formula & space group & functional & lowest optical phonon at Γ (negative if imaginary) by r2SCAN [cm⁻¹] & highest phonon at Γ without the LO shift by r2SCAN [cm⁻¹] & lowest phonon among the waves that double the cell (negative if imaginary) by r2SCAN [cm⁻¹] & most imaginary phonon (negative, or 0 if there is none) by r2SCAN [cm⁻¹] & top of the phonon spectrum by r2SCAN [cm⁻¹] \\
\hline
BaLaMgRuO6 & R3 & harmonic phonons (r²SCAN, with PBEsol+U's Born charges) & -70 & 733 & 27 & -70 & 736 \\